Simulation summary

formula & symmetry & functional & result \\
\hline
MgTiF6 & Fm-3m & PET-MAD-S 1.6+D3(BJ) (machine-learned potential) & polycrystalline shear modulus in the Voigt-Reuss-Hill approximation 44.61 GPa; aggregate Young's modulus Y (VRH) 113.5 GPa; C11 214.5 GPa; C12 17.38 GPa; C44 24.53 GPa; VRH Poisson's ratio 0.272 \\
K4Au4Se3S & Pm & r2SCAN+SOC & E$_{f}$ -0.83 eV atom⁻¹ \\